Simulation summary

compound	system	method	remark	base-10 logarithm of the desorption rate constant in s⁻¹ at 200 °C	base-10 logarithm of the desorption rate constant in s⁻¹ at 300 °C	base-10 logarithm of the desorption rate constant in s⁻¹ at 400 °C
CF2CCHC(CF2)OH adsorbed on Al/Cu-terminated θ-CuAl2(101)	-	detailed balance with unit sticking on rev-vdW-DF2	this method missed its lab check on binding energies	-4.6	-0.4	2.5
SiH₃Cl adsorbate on a Sc/Si-terminated ScSi(010) slab (bulk axes c < a < b)	-	detailed balance with unit sticking on r²SCAN+rVV10//rev-vdW-DF2	the same calculation in rev-vdW-DF2 missed its lab check on binding energies; some starts fell apart, so it may be short-lived	2.1	4.6	6.3
atomic F adsorbed on Pt(111)	-	detailed balance with unit sticking on r²SCAN+rVV10//rev-vdW-DF2	the same calculation in rev-vdW-DF2 missed its lab check on binding energies	-17.4	-11.9	-8.1
SiH₃OCH₃ on ZrSi₂(021) (axes c < a < b), Si termination	-	detailed balance with unit sticking on rev-vdW-DF2	this method missed its lab check on binding energies	9.3	10.9	12.0
CH₂CNH* on NiSi(010) (Ni/Si termination, cell with b < a < c)	-	detailed balance with unit sticking on rev-vdW-DF2	this method missed its lab check on binding energies	-10.9	-5.8	-2.2
CH₃CH₂CH₂CH₃ on Al/Ru-terminated RuAl(110)	-	detailed balance with unit sticking on rev-vdW-DF2	this method missed its lab check on binding energies	9.0	10.2	10.9
Al(Me-amd)I2 adsorbed on Al/Cu-terminated η2-CuAl(001) (axes b < c < a)	Me-amd: N,N'-dimethylacetamidinate	detailed balance with unit sticking on rev-vdW-DF2	this method missed its lab check on binding energies	-7.1	-2.1	1.4
SiH3I adsorbed on Si-terminated Mo5Si3(110)	-	detailed balance with unit sticking on RPBE//rev-vdW-DF2	the same calculation in rev-vdW-DF2 missed its lab check on binding energies; some starts fell apart, so it may be short-lived	11.2	12.1	12.7